{"formula": "insertion reaction SiBr₄ + SiF₂ → SiBr₃SiBrF₂ in the gas phase", "xc": "r²SCAN-D4//ωB97X-D3(BJ)", "reaction enthalpy at 298 K [kJ/mol]": -162.1}
{"formula": "gas-phase oxygen transfer Ir(hfac)(CO) + N2O → IrO(hfac)(CO) + N2", "case": "hfac: hexafluoroacetylacetonate", "xc": "r²SCAN-D4//ωB97X-D3(BJ)", "remark": "the same calculation in ωB97M-V missed its lab check on transition metals' reaction enthalpies; strong spin-orbit coupling is left out", "reaction enthalpy at 298 K [kJ/mol]": -212.8}
{"formula": "the gas-phase protolysis Al(CH3)2Cl + CH3C(O)OH → Al(CH3C(O)O)(CH3)2 + HCl", "xc": "PBE0-D3(BJ)//ωB97X-D3(BJ)", "reaction enthalpy at 298 K [kJ/mol]": -42.6}
{"formula": "gas-phase ligand exchange between IrHF₅ and BH₃ to form IrH₂F₄ and BH₂F", "xc": "ωB97M-V//ωB97X-D3(BJ)", "remark": "not checked against measurements; a species has a lower, rearranged form; strong spin-orbit coupling is left out", "reaction enthalpy at 298 K [kJ/mol]": -307.6, "Gibbs energy of reaction at 100 °C and 1 bar [kJ/mol]": -314.1, "Gibbs energy of reaction at 200 °C and 1 bar [kJ/mol]": -316.0, "Gibbs energy of reaction at 300 °C and 1 bar [kJ/mol]": -318.0, "Gibbs energy of reaction at 400 °C and 1 bar [kJ/mol]": -319.9}
{"formula": "the gas-phase reaction HfCp2Cl2 + Si(OSiH3)3 → HfCp2Cl + SiCl(OSiH3)3", "case": "second reactant: a molecular model of an E′ centre, which is a threefold Si with an unpaired electron; surface modeled: silica", "xc": "PBE0-D3(BJ)//ωB97X-D3(BJ)", "remark": "not checked against measurements; strong spin-orbit coupling is left out", "reaction enthalpy at 298 K [kJ/mol]": -45.0}
{"formula": "gas-phase ligand exchange Cu(dmap)2 + SiH2Cl2 → CuH(dmap) + SiHCl2OCH(CH2N(CH3)2)(CH3)", "case": "dmap: 1-dimethylamino-2-propoxide", "xc": "PW6B95-D3(BJ)//ωB97X-D3(BJ)", "remark": "not checked against measurements", "reaction enthalpy at 298 K [kJ/mol]": 13.2}
{"formula": "the gas-phase silylation Ni(tmeda)Cl2 + SiHCl3 → Ni(SiCl3)(tmeda)Cl + HCl", "case": "tmeda: tetramethylethylenediamine", "xc": "PBE0-D3(BJ)//ωB97X-D3(BJ)", "remark": "not checked against measurements; a ground state's spin is unsure", "reaction enthalpy at 298 K [kJ/mol]": 81.8}
{"formula": "gas-phase ligand exchange Cu(dmap)2 + SiH2I2 → Cu(dmap)I + SiH2IOCH(CH2N(CH3)2)(CH3)", "case": "dmap: 1-dimethylamino-2-propoxide", "xc": "r²SCAN-D4//ωB97X-D3(BJ)", "remark": "not checked against measurements", "reaction enthalpy at 298 K [kJ/mol]": -66.4}
{"formula": "gas-phase protolysis SiH(N(CH3)2)3 + HCOOH → SiH(N(CH3)2)2(OCHO) + HN(CH3)2", "xc": "ωB97M-V//ωB97X-D3(BJ)", "reaction enthalpy at 298 K [kJ/mol]": -40.7, "Gibbs energy of reaction at 100 °C and 1 bar [kJ/mol]": -44.6, "Gibbs energy of reaction at 200 °C and 1 bar [kJ/mol]": -45.8, "Gibbs energy of reaction at 300 °C and 1 bar [kJ/mol]": -46.9, "Gibbs energy of reaction at 400 °C and 1 bar [kJ/mol]": -48.1}
{"formula": "gas-phase ligand exchange between NiCl₂ and Zn(C₂H₅)₂ to form Ni(C₂H₅)Cl and Zn(C₂H₅)Cl", "xc": "PBE0-D3(BJ)//ωB97X-D3(BJ)", "remark": "not checked against measurements", "reaction enthalpy at 298 K [kJ/mol]": -13.2}
{"formula": "gas-phase protolysis TaH2(CH3O)Cp2 + CH3OH → TaH(CH3O)2Cp2 + H2", "xc": "PW6B95-D3(BJ)//ωB97X-D3(BJ)", "remark": "the same calculation in ωB97M-V missed its lab check on transition metals' reaction enthalpies", "reaction enthalpy at 298 K [kJ/mol]": -52.7}
{"formula": "gas-phase silylation reaction NbBr₅ + SiH₂Cl₂ → Nb(SiHCl₂)Br₄ + HBr", "xc": "ωB97M-V//ωB97X-D3(BJ)", "remark": "not checked against measurements; an atom bridges the metal and another atom in the product", "reaction enthalpy at 298 K [kJ/mol]": 75.5, "Gibbs energy of reaction at 100 °C and 1 bar [kJ/mol]": 80.7, "Gibbs energy of reaction at 200 °C and 1 bar [kJ/mol]": 82.5, "Gibbs energy of reaction at 300 °C and 1 bar [kJ/mol]": 84.3, "Gibbs energy of reaction at 400 °C and 1 bar [kJ/mol]": 86.1}
{"formula": "gas-phase reaction SiF₄ + CH₃C(O)OH → SiF₃OC(CH₃)(O) + HF", "xc": "CCSD(T)//ωB97X-D3(BJ)", "reaction enthalpy at 298 K [kJ/mol]": 50.3}
{"formula": "gas-phase ligand exchange between MoO₂Br₂ and TiCl₄ to form MoO₂BrCl and TiBrCl₃", "xc": "CCSD(T)//ωB97X-D3(BJ)", "remark": "not checked against measurements", "reaction enthalpy at 298 K [kJ/mol]": 4.3}
{"formula": "gas-phase reaction Ni(OH)Cl + H₂O → Ni(OH)₂ + HCl", "xc": "r²SCAN-D4//ωB97X-D3(BJ)", "remark": "the same calculation in ωB97M-V missed its lab check on transition metals' reaction enthalpies", "reaction enthalpy at 298 K [kJ/mol]": 74.1}
{"formula": "gas-phase ligand exchange In(CH3)3 + Al(N(CH3)2)3 → In(N(CH3)2)(CH3)2 + Al(N(CH3)2)2(CH3)", "xc": "ωB97M-V//ωB97X-D3(BJ)", "remark": "not checked against measurements", "reaction enthalpy at 298 K [kJ/mol]": 36.2, "Gibbs energy of reaction at 100 °C and 1 bar [kJ/mol]": 33.9, "Gibbs energy of reaction at 200 °C and 1 bar [kJ/mol]": 33.1, "Gibbs energy of reaction at 300 °C and 1 bar [kJ/mol]": 32.4, "Gibbs energy of reaction at 400 °C and 1 bar [kJ/mol]": 31.6}
{"formula": "IrF₆ + (CH₃)₂NNH₂ → Ir(CH₃N(CH₃)NH)F₅ + HF (protonolysis, gas phase)", "xc": "r²SCAN-D4//ωB97X-D3(BJ)", "remark": "the same calculation in ωB97M-V missed its lab check on transition metals' reaction enthalpies; spin-contaminated; strong spin-orbit coupling is left out", "reaction enthalpy at 298 K [kJ/mol]": -207.6}
{"formula": "gas-phase reaction Ni(tmeda)Cl₂ + Cl → Ni(CH₃N(CH₂)CH₂CH₂N(CH₃)CH₃)Cl₂ + HCl", "case": "tmeda: tetramethylethylenediamine", "xc": "r²SCAN-D4//ωB97X-D3(BJ)", "remark": "the same calculation in ωB97M-V missed its lab check on transition metals' reaction enthalpies; spin-contaminated", "reaction enthalpy at 298 K [kJ/mol]": -120.4}
{"formula": "homogeneous gas reaction MoO₂Br₂ + HF → MoO(OH)Br₂F (addition route)", "xc": "PBE0-D3(BJ)//ωB97X-D3(BJ)", "remark": "not checked against measurements", "reaction enthalpy at 298 K [kJ/mol]": -9.7}
{"formula": "gas-phase silylation reaction Zn(C₂H₅)₂ + Si₂Cl₆ → Zn(SiCl₃)(C₂H₅) + SiCl₃CH₂CH₃", "xc": "CCSD(T)//ωB97X-D3(BJ)", "remark": "not checked against measurements", "reaction enthalpy at 298 K [kJ/mol]": -72.4}
{"formula": "the gas-phase ligand exchange TiH3Br + BH3 → TiH4 + BH2Br", "xc": "PBE0-D3(BJ)//ωB97X-D3(BJ)", "remark": "not checked against measurements", "reaction enthalpy at 298 K [kJ/mol]": 120.8}
{"formula": "gas-phase reaction NiCl₂ + HI → NiClI + HCl", "xc": "r²SCAN-D4//ωB97X-D3(BJ)", "remark": "the same calculation in ωB97M-V missed its lab check on transition metals' reaction enthalpies", "reaction enthalpy at 298 K [kJ/mol]": -22.3}
{"formula": "the gas-phase protolysis TaH3Cp2 + CH3C(O)OH → TaH3(CH3C(O)O)Cp + CpH", "xc": "ωB97M-V//ωB97X-D3(BJ)", "remark": "this method missed its lab check on transition metals' reaction enthalpies", "reaction enthalpy at 298 K [kJ/mol]": 69.7, "Gibbs energy of reaction at 100 °C and 1 bar [kJ/mol]": 58.1, "Gibbs energy of reaction at 200 °C and 1 bar [kJ/mol]": 55.5, "Gibbs energy of reaction at 300 °C and 1 bar [kJ/mol]": 52.9, "Gibbs energy of reaction at 400 °C and 1 bar [kJ/mol]": 50.5}
{"formula": "the gas-phase ligand exchange WO2Cl2 + SiH2I2 → WO2ClI + SiH2ClI", "xc": "r²SCAN-D4//ωB97X-D3(BJ)", "remark": "not checked against measurements", "reaction enthalpy at 298 K [kJ/mol]": -8.1}